Simulation summary

Within DFT-r2SCAN, the Li-Ca-Ga compound LiCa2Ga (space group Pmma, No. 51) is found to have a net magnetization of 0.00 Bohr magnetons per atom.

Bi1 Cd1 Cl1 S2 (space group Pnma, No. 62) was studied in DFT-PBE, where its E_form equals -0.66 eV per atom.

Within DFT-HSE06, silver gold sulfide (AgAuS) (space group Fddd, No. 70) is found to have a calculated minimum direct band gap of 1.68 eV and a calculated fundamental gap including spin–orbit effects of 0.72 eV.

RaFeO3 (space group C2/c) was studied in r²SCAN+U, where its volumetric mass density equals 7.32 g/cm^3.

Na2Mg3Cl8 (space group R-3m) was studied in DFT-r2SCAN, where its volumetric mass density equals 2.19 g/cm^3, its E_hull (compound itself excluded from the hull) equals 1 meV per atom and its cohesive energy equals 3.50 eV per atom.

Within DFT-r2SCAN, rubidium samarium oxide (RbSmO2) (space group R-3m, No. 166) is found to have an E_form of -2.86 eV per atom.

Within DFT-r2SCAN, Rb2Na4Te3 (space group I4/mmm) is found to have a volumetric mass density of 3.33 g/cm^3, an E_hull (compound itself excluded from the hull) of 2 meV per atom and a cohesive energy of 2.58 eV per atom.

sodium europium molybdenum oxide (NaEuMo2O8) (space group P-3m1, No. 164) was studied in DFT-r2SCAN (remark: the magnetic order is undecided), where its highest magnetic moment on any atom equals 5.91 μB, its magnetic polarization J equals 0.34 T and its energetic preference for ferromagnetism over the lowest-lying alternative ordering equals 0.0 meV per magnetic atom.